Computed values

formula & symmetry & system & method & result \\
\hline
RbZnP & #194 & - & optB88-vdW & ΔEf -0.51 eV/atom \\
BeHgSiGeAs4 & #3 & 2 + 2 superlattice & EV93 & mh* (harmonic average over directions) 0.164 mₑ \\
MoPt3 & #221 & - & SevenNet-l3i5 (machine-learned potential) & ΔEf -0.17 eV/atom \\
Co4LiGaGe2 & #129 & 2 + 2 superlattice & PBEsol & magnetization M 0.05 μB per atom \\